According to GFN1-xTB (tight binding), Al<sub>2</sub>Ga<sub>4</sub>PAs<sub>5</sub> (Pmm2, No. 25) has a Voigt–Reuss–Hill shear modulus of 29.50 GPa, a Hill-averaged Young's modulus of 75.65 GPa, a highest phonon frequency at q = 0 for the cell used in the calculation of 375.3 cm^-1, a Poisson's ratio (Voigt–Reuss–Hill average) of 0.282, an empirically estimated Vickers hardness of 4.454 GPa and an aggregate compressional wave velocity V<sub>P</sub> of 4.673 km/s.
At the PET-MAD-S 1.6+D3(BJ) (machine-learned potential) level, Cs<sub>3</sub>K<sub>2</sub>AuSb<sub>2</sub> (R-3m, No. 166) shows a Voigt–Reuss–Hill shear modulus of 8.49 GPa, a Hill-averaged Young's modulus of 21.88 GPa, a second-order elastic constant C<sub>11</sub> of 33.67 GPa, a second-order elastic constant C<sub>12</sub> of 10.63 GPa, a second-order elastic constant C<sub>13</sub> of 5.35 GPa and a second-order elastic constant C<sub>33</sub> of 45.49 GPa.
At the EAM (force field) level, Pt<sub>2</sub>AuAl (P4/mmm, No. 123) shows a Voigt–Reuss–Hill shear modulus of 45.18 GPa, a Hill-averaged Young's modulus of 126.3 GPa, a second-order elastic constant C<sub>11</sub> of 256.0 GPa, a second-order elastic constant C<sub>12</sub> of 186.6 GPa, a second-order elastic constant C<sub>13</sub> of 185.8 GPa and a second-order elastic constant C<sub>33</sub> of 235.0 GPa.
According to DFT (PBEsol), In<sub>2</sub>GaAlSb<sub>4</sub> (Amm2, No. 38) has a Voigt–Reuss–Hill shear modulus of 23.92 GPa, a Hill-averaged Young's modulus of 61.34 GPa, a highest phonon frequency at q = 0 for the cell used in the calculation of 298.0 cm^-1, a mixing energy relative to In<sub>3</sub>AlSb<sub>4</sub> and Ga<sub>3</sub>AlSb<sub>4</sub> in the Amm2 structure of 5.019 meV/atom, a Poisson's ratio (Voigt–Reuss–Hill average) of 0.282 and an empirically estimated Vickers hardness of 3.612 GPa.